[r2SCAN+rVV10 with PBEsol's Born charges and ε∞] perovskite-type KNbO3, (001) film at -1% biaxial strain, space group Cm, pseudocubic axes a ≤ b, single domain at 0 K and fixed strain (remark: this method missed its lab check; functionals give different space groups; the cell is polar, so this may be a frozen ferroelectric's response): permittivity between fields of ±1 MV/cm (normal to the film) = 20.8, polarization induced by 1 MV/cm (normal to the film, in the stiffer sense) = 1.69 μC/cm², energy density stored at 1 MV/cm (normal to the film, in the stiffer sense) = 0.82 J/cm³
[DFT-LDA] anatase TiO2, (101) film at +2% biaxial strain, space group C2/m, the ideal anatase cell's axes, single domain at 0 K and fixed strain (remark: the same calculation in r2SCAN+rVV10 missed its lab check): permittivity between fields of ±1 MV/cm (normal to the film) = 42.2, polarization induced by 1 MV/cm (normal to the film) = 3.65 μC/cm², energy density stored at 1 MV/cm (normal to the film) = 1.81 J/cm³
[r2SCAN+rVV10 with PBEsol's Born charges and ε∞] TiO2:Zr (rutile, 3 Zr_Ti in 8 f.u.), one quasi-random Cm cell relaxed to zero stress and then held at fixed strain, undistorted rutile axes a ≤ b, single domain at 0 K (remark: this method missed its lab check; the cell is polar, so this may be a frozen ferroelectric's response; undoped rutile TiO2 comes out much too soft): permittivity between fields of ±1 MV/cm (along c) = 90.5, polarization induced by 1 MV/cm (along c) = 7.92 μC/cm², energy density stored at 1 MV/cm (along c) = 3.94 J/cm³
[DFT-LDA] Ca-substituted perovskite SrTiO3 (4 Ca on Sr sites per 8 formula units), one quasi-random cell, (001) film at -1% biaxial strain, space group Pm, pseudocubic axes a ≤ b, single domain at 0 K and fixed strain (remark: the same calculation in r2SCAN+rVV10 missed its lab check; the perovskite cell's tilts and polarity may come from its cation order; for one orientation of the dopants; seems to include a switch that may be irreversible; the cell is polar, so this may be a frozen ferroelectric's response; omits the quantum motion that keeps real SrTiO3 non-polar): permittivity between fields of ±1 MV/cm (normal to the film) = 311, polarization induced by 1 MV/cm (normal to the film, in the stiffer sense) = 5.62 μC/cm², energy density stored at 1 MV/cm (normal to the film, in the stiffer sense) = 2.60 J/cm³